Calculated properties

EuY2Pt2 (R-3) by DFT-r2SCAN -> ρ 9.59 g/cc, energy above the convex hull of competing phases 43 meV/atom, cohesive energy 5.41 eV/atom, total density of states (TDOS) at EF 0.85 per eV per atom
TaVMoOs (F-43m) by DFT-r2SCAN -> ρ 14.25 g/cc, energy above the convex hull of competing phases 49 meV/atom, cohesive energy 6.96 eV/atom, total density of states (TDOS) at EF 0.269 per eV per atom
rock-salt cesium fluoride (Fm-3m) by DFT-r2SCAN -> ρ 4.65 g/cc, energy above the convex hull of competing phases -352 meV/atom, cohesive energy 3.64 eV/atom; vs experiment: density 4.5 g/cm³ (B1), cohesive energy 169 kcal/mol (six-coordinate structure)
Sr2As2O3Se2 (C2/c) by DFT-r2SCAN -> ρ 4.24 g/cc, cohesive energy 4.22 eV/atom
strontium bromide (P-3m1) by DFT-PBE -> ρ 3.16 g/cc, energy above the convex hull of competing phases 17 meV/atom, cohesive energy 3.59 eV/atom; vs experiment: SrBr2 (P4/n): cohesive energy 3.83 eV per atom (heats of formation); SrBr2 (tetragonal, P4/n): density 4.216 g/cm³ (298 K)
HgTlSi7As (R3m) by r2SCAN+rVV10 -> ρ 4.81 g/cc, energy above the convex hull of competing phases 93 meV/atom, cohesive energy 3.92 eV/atom
niobium oxynitride (Pmmn) by DFT-PBE -> ρ 4.83 g/cc, energy above the convex hull of competing phases 95 meV/atom, cohesive energy 6.77 eV/atom
WRe3B5 (P63mc) by DFT-PBE -> ρ 14.19 g/cc, energy above the convex hull of competing phases 96 meV/atom, cohesive energy 7.30 eV/atom, total density of states (TDOS) at EF 0.26 per eV per atom
Hf2Co3Si4 (Cmce) by DFT-r2SCAN -> ρ 9.15 g/cc, energy above the convex hull of competing phases 4 meV/atom, cohesive energy 5.76 eV/atom, total density of states (TDOS) at EF 0.45 per eV per atom
MnCo2B3 (P212121) by DFT-r2SCAN -> ρ 7.20 g/cc, cohesive energy 5.51 eV/atom, total density of states (TDOS) at EF 0.409 per eV per atom
cesium calcium chloride (P63/mmc) by r2SCAN+rVV10 -> ρ 2.94 g/cc, energy above the convex hull of competing phases 29 meV/atom, cohesive energy 4.05 eV/atom; vs experiment: CsCaCl3 (Pm-3m): density 2.9 g/cm³
KNaThF6 (P-3) by DFT-r2SCAN -> ρ 5.22 g/cc, energy above the convex hull of competing phases 7 meV/atom, cohesive energy 5.33 eV/atom; vs experiment: density 4.987 g/cm³ (X-ray density, X-ray diffraction)